DFT results

With optB88-vdW, we obtain for barium manganese fluoride (BaMnF4) (Cmc21) (remark: in its own antiferromagnetic order) a total magnetic moment per atom of 0.00 μB/atom.